First-principles data

Formula & Case & Theory & Remark & ¹⁷O quadrupole coupling C_Q (eQV_zz/h) [MHz] & Electric-field-gradient (EFG) asymmetry η \\
\hline
low-density a-InGaZnO4 (ρ = 4.75 g/cm³) & O atom (bonded to 2 In and 1 Zn; 3.05 Å from the defect) at interstitial H (charge +1; as a hydroxyl; nearest metals Zn at 2.3 Å, Zn at 2.4 Å, In at 2.6 Å, Zn at 2.7 Å and Ga at 2.9 Å) & DFT (r2SCAN) & such values missed their lab check; a learned potential made the glass & 5.21 & 0.10 \\